Rb2NiPtF6 in I4/mmm by r²SCAN+U => magnetic moment 0.00 μB/atom
cotunnite-type BaBrCl by r²SCAN+rVV10 => magnetic moment 0.00 μB/atom
Sc4PtSi4 in C2/m by r2SCAN => magnetic moment 0.00 μB/atom
MoNiBe in Cmcm by r2SCAN => magnetic moment 0.00 μB/atom
Na7NbSiS8 in P-4 by r2SCAN => magnetic moment 0.00 μB/atom
Ta3PtB4 in P-6m2 by PBE => magnetic moment 0.00 μB/atom
Rb2AgIrBr6 in R-3m by r²SCAN+rVV10 => magnetic moment 0.00 μB/atom
ZrVP in Pnma by r2SCAN => magnetic moment 0.00 μB/atom